DFT results

Compound, Functional, Minimum distance across the interface d_min [Å], Interface dipole potential [eV]
P4/nmm ZrSiS(001)/F-43m AlP(100) junction, r2SCAN+rVV10, 2.42, -0.83
Cmcm VB(010)/R3m BaTiO3(11-20) junction, r2SCAN+rVV10, 1.90, 0.65